Calculated properties

When vacancy-mediated antimony diffusion in titanium monosilicide (space group Pnma, orthorhombic) (on Si's site, paired with a vacancy of Si, axes b < c < a, rich limits set by the pure elements or spontaneous vacancies, ignoring other compounds) is calculated with optB86b-vdW on r2SCAN geometries (remark: the same calculation in r2SCAN missed its lab check; diffusion in real samples may be far faster), the activation energy of diffusion with equilibrium vacancies, Ti-rich is 4.04 eV and the activation energy of diffusion with equilibrium vacancies, Si-rich is 5.59 eV.